compound; system; functional; remark; result
Ir(111) with 1.0×10¹⁴ Cl/cm² on its terrace; etch step *Ir + *Cl → IrCl(g) (the Ir is an adatom, and takes Cl from the terrace), 1.02 nm² cell; RPBE//r2SCAN+rVV10; "not checked against measurements; its electronic state is in doubt; the saddle may be that of another motion"; "activation energy 0.04 eV; transition-state energy relative to the adsorbed products 0.55 eV"
α-cristobalite SiO2(101) with 4.9 single silanols per nm²; "etch step (*O)3Ge(OH) + HCl(g) → (*O)3GeCl + H2O(g) (HCl replacing OH; Ge in place of the reacting Si atom), 1.63 nm² cell"; HSE06-D3(BJ)//r2SCAN+rVV10; r2SCAN+rVV10 missed its lab check on barriers; "activation energy from the adsorbed state 0.57 eV; E(TS) − E(separated reactants) 0.17 eV; backward activation energy E_a,b (adsorbed products as reference) 0.71 eV"